formula  symmetry  system  theory  calculated energy separation between the highest filled and lowest empty states [eV]
SnSi₇Ge₈  P4̄m2, #115  point defect B_Si (site 3 of 4), 1 out of 14  PBEsol  0.000
Cd₄Zn₄SeO₇  R3m, #160  far configuration  r2SCAN  0.000